DFT results

shorted KNbO3 FeCAP (P4mm phase, (001) orientation) with LaO-terminated LaNiO3(001) on both sides, 17 cation planes thick, ending in NbO2, cubic perovskite LaNiO3 strained to fit the film, abrupt single-domain model, at the interface that the polarization points toward | r2SCAN+rVV10 (remark: not checked against measurements) | area-normalised count of contacts from film niobium to electrode oxygen: 6.3 per nm² | min. contact length (film Nb to electrode O): 1.99 Å | avg. contact length, film Nb to electrode O: 1.99 Å | area-normalised count of contacts from film oxygen to electrode lanthanum: 25.4 per nm² | min. contact length (film O to electrode La): 2.87 Å | avg. contact length, film O to electrode La: 2.87 Å